AlB2-type MnB2 (space group P6/mmm)
functional: r²SCAN+SOC
DOS within ~0.4 eV of E_F: 0.145 states/eV per atom
largest atomic spin magnetic moment: 3.055 Bohr magnetons
maximum absolute local orbital moment: 0.004 Bohr magnetons
measured: ordered moment = 2.6 μB (for Mn, 77 K)

Zr2TiTe6, neutral Te vacancy (next to 2 Ti and 1 Zr) in a sheet, 27-atom cell
functional: DFT-r2SCAN
DOS within ~0.4 eV of E_F: 0.465 states/eV per atom

K2IrBr6 (space group Fm-3m)
functional: DFT-HSE06
DOS within ~0.4 eV of E_F: 0.746 states/eV per atom

Ta7Mo5 (space group Cmmm), Hf substituting for Ta (next to 8 Ta), 1 in 14
functional: DFT-r2SCAN
DOS within ~0.4 eV of E_F: 0.827 states/eV per atom

tetragonal Ba2MgAu3Zn4 (space group P-4m2, tetragonal), substitutional Ag on the Mg site, 1 of 4 replaced
functional: DFT-r2SCAN
DOS within ~0.4 eV of E_F: 0.490 states/eV per atom

tetragonal RbCo2Se2 (space group I4/mmm, tetragonal)
functional: DFT-r2SCAN
remark: doubtful: it relaxed to a cell whose proportions differ from the given one's by over 8%
DOS within ~0.4 eV of E_F: 0.513 states/eV per atom
spin polarization near the Fermi level: -57.16 %
Hill-averaged shear modulus G_H: 24.61 GPa
Young's modulus E in the Hill approximation: 61.35 GPa
elastic constant C11: 85.87 GPa
elastic constant C12: 16.37 GPa

V4W5 (space group I4/mmm), neutral W-on-V antisite, 27-atom cell
functional: DFT-r2SCAN
DOS within ~0.4 eV of E_F: 0.717 states/eV per atom

orthorhombic TaCuGe (space group Pnma, orthorhombic), neutral Ge monovacancy, 24-atom supercell
functional: DFT-PBEsol
DOS within ~0.4 eV of E_F: 0.376 states/eV per atom

PtAu3 (space group P-6m2), Ag substituting for Pt, 1 in 9
functional: HISS
remark: doubtful
DOS within ~0.4 eV of E_F: 0.332 states/eV per atom

Sn4SiGe5 (space group Cm), neutral Sn vacancy (site 3 of 4), 30-atom cell
functional: r²SCAN+SOC
DOS within ~0.4 eV of E_F: 0.204 states/eV per atom

MgAu8Al2 (space group P-1)
functional: WC
DOS within ~0.4 eV of E_F: 0.231 states/eV per atom

rhombohedral Y3Pd2Al7 (space group R-3m, rhombohedral), substitutional Si on the Al site (6-fold site), 3.57% Si substitution
functional: r²SCAN+D3(BJ)
DOS within ~0.4 eV of E_F: 0.441 states/eV per atom